Simulation summary

* Ba3Sr5Sn16 (Pm, no. 6): PET-OMAD-S (machine-learned potential) isotropic aggregate V_S 1.474 km s⁻¹, elastic Debye temperature θ_D 154.1 K
* SrCaAgAs (F-43m, no. 216), lattice parameters set to SrCaAgSb values: HSE06 average nearest-neighbour interatomic distance 3.368 angstrom, average nearest-neighbor distance at the 8-coordinate As site 3.368 angstrom
* W3Te4 (P63/m, no. 176): r2SCAN lattice parameter a 10.58 angstrom, cell parameter along the c axis 3.535 angstrom, ρ 10.29 g/cc, average nearest-neighbour interatomic distance 2.735 angstrom, minimum first-shell coordination distance d_min of Te 2.732 angstrom, longest center-to-vertex distance in the Te coordination polyhedron 3.077 angstrom
* Al4NPAs2 (Amm2, no. 38): r²SCANh (remark: doubtful: the k-mesh, or the interpolation on it, may be too coarse) calculated VBM–CBM gap 0.16 eV